Computed values

crystal & symmetry & system & method & result \\
\hline
BiTa3O9 & P21/m & - & DD-RSH-CAM with spin-orbit coupling & theoretical Eg^dir − Eg (DD-RSH-CAM) 0.00 eV \\
Ga4Ag4Sr3 & Immm, no. 71 & neutral vacant Sr site, strontium-rich environment & r²SCAN & formation energy 2.8 eV \\